Computed values

## antiperovskite Mn4N (space group Pm-3m)
DFT (r2SCAN) results
lattice constant a: 3.990 Å
density: 6.112 g/cm³
mean distance to the nearest neighbour: 2.160 Å
mean distance from N to its 6 nearest neighbours: 1.995 Å
experimental value: a = 3.871 Å (perovskite, 293 K), density = 6.789 g/cm³ (X-ray density)

## Sr2Cu3O5 (space group Cmmm), Rb substituting for Sr, 1 in 8
DFT (r2SCAN) results
lattice constant a: 3.899 Å
lattice constant b: 19.28 Å
lattice constant c: 3.554 Å
mean distance from the doped site to its 8 nearest neighbours: 2.800 Å
change in volume per atom: 1.603 %

## tantalum tungsten molybdenum selenide TaW2MoSe8 (space group Cm), Te dopant on a Se site (site 8 of 8), 6.25% Te
r²SCAN+D3(BJ) results
lattice constant a: 26.77 Å
lattice constant b: 3.352 Å
lattice constant c: 5.809 Å
mean distance from the doped site to its 3 nearest neighbours: 2.728 Å
change in volume per atom: 1.728 %

## ordered YSc0.75In0.25N2 (space group R3m)
DFT (r2SCAN) results
lattice constant a: 3.347 Å
lattice constant c: 65.08 Å